cubic Y2O3 (Ia-3), Ca on Y's site, site 8a at 0 0 0 by HSE06 (remark: further charges may be stable) → luminescence band width at 300 K for capture of an electron by the defect with charge 0 0.67 eV
cubic lanthanum sesquioxide (#206), O vacancy defect by DD-RSH-CAM → spectral width of the emission at T = 300 K (h⁺ capture, initial q = +1) 0.55 eV
SrGa2O4 (P21), Ga vacancy, site 2a at 0.29 0.33 0.81 by r2SCAN with HSE06 band edges → luminescence band width at 300 K for capture of an electron by the defect with charge 0 0.68 eV
Bi2 O10 Te2 W1 (#15), Te antisite on the W site by r2SCAN+rVV10 with HSE06 band edges → luminescence band width at 300 K for capture of an electron by the defect with charge +1 0.64 eV